We ran r²SCAN on tilasite (MgCaAsO₄F) and found that its static permittivity is 10.3.
We ran r²SCAN on GaCo₃Mg₂ in #166 (+2% (0001) biaxial strain) and found that its net moment is 0.71 μB/atom.